Simulation summary

revPBE+D3(BJ) gives AlB$_{2}$N$_{2}$Sb (Cm, monoclinic) (remark: doubtful: it relaxed to a cell whose proportions differ from the given one's by over 8%) a ΔH$_{f}$ of -0.34 eV per atom. PBE gives PbSiC2 (P3m1) (P3m1 order with 38% unlike pairs) an average volume per atom of 14.4 Å³/atom. PBE+D3(BJ) gives ReSSe (P-1) a length of lattice vector a of 6.463 Å, a b of 6.564 Å, a unit cell dimension c of 6.937 Å, a calculated density of 8.656 g cm⁻³, an average nearest-neighbor distance of 2.414 Å and a shortest Se–neighbor distance in the first coordination shell of 2.472 Å. PBEsol gives an ultrathin sheet of germanium telluride an electron affinity of 3.45 eV. AM05 gives Cs2InBiF6 (Fm-3m) an average volume per atom of 23.2 Å³/atom. PET-OMat-S (machine-learned potential) gives HfNbNi2 (P4/mmm) (at 3 GPa) (remark: without LO-TO splitting) a highest phonon wavenumber at q = 0 (without LO–TO splitting) of 204 cm⁻¹. PET-OMAD-S (machine-learned potential) gives NbTiGe$_{2}$ (Cmmm, orthorhombic) an arithmetic mean of the Voigt and Reuss shear moduli of 44.53 GPa, an isotropic Young's modulus in the Voigt–Reuss–Hill (VRH) scheme of 120.4 GPa, a Poisson's ratio ν$_{H}$ in the Hill approximation of 0.352, an isotropic aggregate V$_{P}$ of 5.150 km/s, a polycrystalline transverse sound velocity of 2.459 km/s and an elastic Debye temperature θ$_{D}$ of 325.9 K. PBE predicts that PTaO$_{4}$ (Cmmm, orthorhombic) (remark: doubtful: it includes the strain energy of another functional's geometry) has a ΔH$_{f}$ of -1.87 eV per atom.